Simulation summary

At the RPBE level, CaCu5-type SrCu₅ (remark: not checked against measurements) shows an electron-phonon coupling constant λ of 0.268, a λtr (∥ a) of 0.252, a transport EPC constant λtr (c axis) of 0.272 and an ω_log of 12.6 meV. At the RPBE//rev-vdW-DF2 level, the reaction Ti(N(CH3)2)3(Cp)* → Ti(cyclo[CCHCHCHCH])(N(CH3)2)3* + H* on Al-terminated Al3Ti(110) (remark: the reactant is unbound in this method, so this means little) shows an ETS − EIS, with the adsorbed reactant as initial state of 1.76 eV. According to r2SCAN+rVV10, a substrate-free HfO₂ film 6 cation layers thick, cut parallel to the (100) plane of the antipolar Pbca crystal (Miller indices referred to a 10.0 × 5.2 × 5.0 Å cell, NH substituted for O, 2 per 26 Å² surface cell on each side) (remark: not checked against measurements) has an effective coordination number in cation layer 1 from the surface, averaged over both faces of 5.7, an effective coordination number in cation layer 2 from the surface, averaged over both faces of 6.7 and an effective coordination number in cation layer 3 from the surface, averaged over both faces of 6.9. According to transition-state theory on r2SCAN+rVV10, tetrakis(dimethylamido)hafnium adsorbed on a full inhibitor layer of trimethoxy(propyl)silane (bound by Si(nPr)(OMe)3 → SiC5H13O2* + CH3O*; 1.3 per nm²), less one molecule per cell, on bare C54-TiSi2(001) (1.57 nm² cell) (remark: not checked against measurements; the slab has a lower form; with estimated vibrations) has an activation energy of non-dissociative desorption at 250 °C (Arrhenius) of 3.40 eV, a lg(A/s⁻¹) for desorption of the undissociated molecule, T = 250 °C of 24.1, a base-10 logarithm of the rate constant for desorption of the intact molecule in s⁻¹ at 150 °C of -16.4, a base-10 logarithm of the rate constant for desorption of the intact molecule in s⁻¹ at 250 °C of -8.6 and a base-10 logarithm of the rate constant for desorption of the intact molecule in s⁻¹ at 350 °C of -3.4. According to r2SCAN+rVV10//rev-vdW-DF2, the reaction SiHI3* → SiHI2* + I* on Cu(111) (remark: the same calculation in rev-vdW-DF2 missed its lab check; it probably has a faster way to split; a reactant or product has no intact minimum) has an ETS − EIS, with the adsorbed reactant as initial state of 0.02 eV and a transition-state energy relative to the gas-phase reactant of -1.13 eV. At the r2SCAN+rVV10 level, the reaction N-H* + SiMe3(NMe2) → N-SiMe3* + HNMe2 (first ligand exchange) on TiN(111), with a full layer of NH in the places of the next N (periodic surface cell, 0.93 nm²) (remark: this method missed its lab check on barriers) shows a forward reaction barrier from the adsorbed state of 2.56 eV, a ΔE‡ measured from the infinitely separated reactants of 1.90 eV, an Eb,rev referenced to the adsorbed products of 1.67 eV and an overall reaction barrier, maximum energy rise from any state to a subsequent state, including product desorption of 2.56 eV. According to r2SCAN + T-matrix and Boltzmann transport, antimony incorporated on the boron sublattice in zinc-blende BP in F4̄3m, cubic (N_defect = 1E+20 cm-3, zero defect charge) (remark: this method missed its lab check; rough, as its electronic state depends on the k-points) has a mean phonon relaxation rate due to defect scattering at 1.5 THz of 1.7 ns⁻¹, a mean phonon relaxation rate due to defect scattering at 2 THz of 30 ns⁻¹, a mean phonon relaxation rate due to defect scattering at 3 THz of 100 ns⁻¹, a mean phonon relaxation rate due to defect scattering at 4 THz of 29 ns⁻¹, a mean phonon relaxation rate due to defect scattering at 6 THz of 71 ns⁻¹ and a mean phonon relaxation rate due to defect scattering at 8 THz of 120 ns⁻¹. At the ωB97M-V/SMD//B3LYP-D4 with 12 explicit outer waters level, aqueous [NiF2(OH)(H2O)3]⁻ (octahedral, triplet) shows a total intrinsic atomic orbital (IAO) charge on the outer waters of -0.32 e. According to scalar-relativistic LDA, an isolated pair of neutral Fe atoms (lowest electronic state found, head-on collision, by centre-of-mass energy) (remark: not checked against measurements) has a r_min(E = 1 eV) of 1.406 Å, a r_min(E = 3 eV) of 1.349 Å, a r_min(E = 10 eV) of 1.229 Å, a r_min(E = 30 eV) of 1.085 Å, a r_min(E = 100 eV) of 0.891 Å and a r_min(E = 300 eV) of 0.699 Å. According to ωB97X-D3(BJ) (ωB97X-V for some structures), the gas-phase reaction MoOF4 + Si(NH2)4 → Mo(NHSi(NH2)3)(OH)F4 (second reactant: a molecular model of an amino group; surface modeled: silicon nitride) (remark: a species has a lower, rearranged form) has an entropy change of the reaction at 298 K and 1 bar of -163.8 J/(mol K) and a zero-point vibrational energy contribution to the heat of reaction of 1.7 kJ mol⁻¹. At the r2SCAN+rVV10 level, polar orthorhombic (Pca21) Hf0.5Zr0.5O2 with Co on 3.12% of the cation sites and compensating vacancies on 1.56% of the O sites (stress-free, one quasi-random Zr16Hf15CoO63 cell) shows a volume per cation of 33.49 Å³, a mean polar off-site displacement of the anion sublattice from fluorite of 0.274 Å and a total spin moment of the supercell, FM-initialized of 3 μ_B. According to PBE0-D3(BJ)//ωB97X-D3(BJ), gaseous W(CF3)Cl5 (name: pentachloro(trifluoromethyl)tungsten) (remark: not checked against measurements) has a VIE of 10.23 eV, an adiabatic ionization energy of 9.07 eV, a vertical first electron affinity of 3.69 eV, an adiabatic EA of 4.16 eV and a first VDE of the corresponding monoanion of 4.41 eV. According to ωB97M-V//ωB97X-D3(BJ), the dissociation of rearranged YI₂(OH)⁺ into YI(OH) and I⁺ in the gas phase (remark: not checked against measurements; includes a large, rough spin-orbit shift) has a 0 K dissociation energy of 5.49 eV. At the PBEsol ΔSCF on r2SCAN+rVV10 geometries level, a surface Ga atom (bonded to 5 O; 4.4 Å below the adsorbate-free surface's top heavy atom) beside intact adsorbed SiHCl3 on amorphous InGaZnO4 with 6.9 OH per nm² (coverage 0.86 per nm²) (remark: its lab check passed, but had no case like this; one small patch, and a learned potential made the glass; the surface is metastable, as it has a lower form; at best metastable, as a reacted form is lower; a bond of the surface opens) shows a Ga 2p3/2 binding energy shift relative to the substrate peak of 0.12 eV. According to ωB97M-V//ωB97X-D3(BJ), Cl-atom loss on electron ionization of gaseous W(CF₃)Cl₅ (products: W(CF₃)Cl₄⁺ + Cl + 2 e⁻) (remark: not checked against measurements) has a thermodynamic energy threshold E_thr at 0 K of 10.66 eV. According to r2SCAN (VASP), substitutional Al on the Ge site at the I3 (T2) (0001) stacking fault in hexagonal Ge in P6₃/mmc, hexagonal (defect charge -1, its bulk site taken as zero) (remark: not checked against measurements) has an E_seg (hexagonal stacking, 1.2 Å from the fault midplane) of 0.004 eV, a site energy ΔE in a cubic (ABC) stacking environment, 2.1 Å from the central plane of the planar defect of 0.003 eV, a site energy ΔE in a cubic (ABC) stacking environment, 4.5 Å from the central plane of the planar defect of 0.003 eV, an E_seg (hexagonal stacking, 5.3 Å from the fault midplane) of 0.000 eV and an E_seg (hexagonal stacking, 11.1 Å from the fault midplane) of -0.002 eV. At the LC-ωPBE-D3(BJ)/SMD//B3LYP-D4 level, the aqueous oxidation of the Ga-P bond of Ga(OH)2(H2O)-PH2 (a cluster model of GaP) by Cl2 (3 further explicit waters, etchant at 1 mol/L, multistep oxidation) (remark: this method missed its lab check; no saddle was found, so a constrained structure stands in for it; includes the metal's uptake of water; the metal may hold too few waters) shows a Gibbs energy of the first transition state relative to the separated reactants (P-Cl forms and Cl-Cl breaks, 25 °C) of -1.9 kJ/mol and a free energy of the second transition state (formation of the P–Cl bond) relative to the isolated reactants at 25 °C of -220.1 kJ mol⁻¹. At the B2GP-PLYP-D3(BJ)//ωB97X-D3(BJ) level, gaseous ZnMeI (name: iodo(methyl)zinc) (remark: not checked against measurements; probably a little low, as the bonds to iodine come out too short) shows a first VDE of the corresponding monoanion of 1.35 eV. At the binary-encounter-Bethe (BEB) theory on Hartree-Fock orbitals with an ωB97M-V threshold level, gaseous SeH(NMe2) (name: (dimethylamido)hydridoselenium) (remark: not checked against measurements) shows a Maxwellian electron-impact ionization rate coefficient at Te = 2 eV of 4.5e-16 m³/s, a Maxwellian electron-impact ionization rate coefficient at Te = 3 eV of 3.1e-15 m³/s, a Maxwellian electron-impact ionization rate coefficient at Te = 5 eV of 1.8e-14 m³/s and a Maxwellian electron-impact ionization rate coefficient at Te = 10 eV of 8.8e-14 m³/s. According to rev-vdW-DF2, C adatom on free-standing phosphorene (remark: the same atoms are lower as another defect; not checked against measurements) has a binding energy of the free neutral atom to the sheet (positive if bound) of 4.85 eV. At the scalar-relativistic MP2 level, an isolated pair of neutral O and Ta atoms (lowest electronic state found, relative to the separate atoms) (remark: not checked against measurements; lacks spin-orbit coupling, which matters here) shows a pair interaction energy at an interatomic distance of 1.4 Å of -4.991 eV and a pair interaction energy at an interatomic distance of 1.5 Å of -7.516 eV. According to ωB97M-V//r2SCAN+rVV10 with a CCSD(T) cluster correction, the reaction BH3(g) → BH2* + H* (dissociative adsorption; BH2 goes to the Ge atom and H to the Si atom) at the two atoms of one dimer (bare Si and bare Ge) on otherwise H-saturated Si(001)(2×1) (periodic surface cell, 2.36 nm²) (remark: not checked against measurements) has an adsorption energy before reaction (negative if bound) of -1.86 eV. According to r2SCAN+rVV10, tetrakis(dimethylamido)hafnium adsorbed on a full inhibitor layer of acetic acid (bound by AcOH + OH* → C2H3O2* + H2O; 4.5 per nm²), less one molecule per cell, on hydroxylated (1̄11) surface of monoclinic ZrO₂, with 4.5 bridging OH groups per nm² (simulation cell cross-section 1.33 nm²) has a nearest-neighbour distance from the molecule's N to surface H of 1.49 Å, a shortest Hf–O distance between the molecule and an inhibitor (Hf in the molecule, O in the inhibitor) of 2.42 Å, a vertical position of the precursor's Hf atom relative to the topmost non-hydrogen atom of the unperturbed layer, positive above of 0.6 Å and a total Bader charge of the adsorbed molecule of 0.12 e. At the PBE0-D3(BJ)//ωB97X-D3(BJ) level, SF₄⁻ formation by electron attachment to gas-phase SF₅ with loss of a neutral fluorine atom (remark: not checked against measurements) shows a thermodynamic energy threshold E_thr at 0 K of 0.11 eV.